Zn₃BeS₂Se₂ (R3m, No. 160)
functional: PBEsol
ΘD (elastic): 344.1 K

YAgCd (C2/m)
functional: r2SCAN
remark: doubtful: it relaxed to a cell whose proportions differ from the given one's by over 8%
ΘD (elastic): 176.4 K

MoW₅Nb (Fmm2, No. 42)
functional: PBEsol
ΘD (elastic): 379.7 K

4H-germanium (P6₃/mmc, No. 194)
functional: r2SCAN
ΘD (elastic): 373.3 K
measured: Ge (diamond, Fd-3m): Debye temperature 370 K (0 K)

Ca₂SbH (P4/nmm, No. 129)
functional: PBEsol
ΘD (elastic): 346.7 K

CsSbH (C2/m, No. 12)
functional: PBEsol
ΘD (elastic): 113.6 K

HgPbSrO₂Cl₂ (Cm, No. 8)
functional: HSE06
ΘD (elastic): 180.1 K

Sr2AsBr (R-3m), on the lattice of Sr2AsCl
functional: HSE06
ΘD (elastic): 232.5 K

Cu4Ba2SrCaBi4 (C2/m)
functional: PBEsol
ΘD (elastic): 215.9 K

CoMn₂Ge (F4̄3m, No. 216)
functional: PBEsol
remark: doubtful
ΘD (elastic): 472.9 K

Zn₂BaO₃ (Immm, No. 71), with the lattice vectors of SrZn₂O₃
functional: PBEsol
ΘD (elastic): 445.2 K

Al₅Cu₄Co (C2/m, No. 12)
functional: r2SCAN
ΘD (elastic): 520.6 K

Cd₃STe₂ (Imm2, No. 44)
functional: WC
ΘD (elastic): 169.5 K

NiBaGe₂ (Cmcm, No. 63)
functional: r2SCAN
ΘD (elastic): 277.8 K

Cu₃V (P6₃/mmc, No. 194)
functional: MACE-MPA-0 (machine-learned potential)
remark: not the ground state
ΘD (elastic): 354.1 K

Li₂Ba₂PBi (P6̄m2, No. 187)
functional: PBEsol
ΘD (elastic): 238.1 K

MoPd3 (R-3m)
functional: r2SCAN
ΘD (elastic): 299.9 K

CdZrO₃ (cadmium zirconate) (Pnma, No. 62)
functional: r2SCAN
ΘD (elastic): 491.4 K

C49 zirconium disilicide
functional: r2SCAN
ΘD (elastic): 581.3 K
measured: Debye temperature 678 K

AgCu₇ (Fm3̄m, No. 225), with the lattice vectors of Pd₇Ag
functional: r2SCAN
remark: doubtful
ΘD (elastic): 245.9 K

Sn₅C₄O (Immm, No. 71)
functional: PBEsol
ΘD (elastic): 469.5 K

TiMg₂PN₄ (Fmm2, No. 42)
functional: MACE-MPA-0 (machine-learned potential)
ΘD (elastic): 642.8 K

K₆H₂ClF₃ (Cm, No. 8)
functional: HSE06
ΘD (elastic): 290.9 K

La2InTe (R-3m)
functional: PBEsol
ΘD (elastic): 186.0 K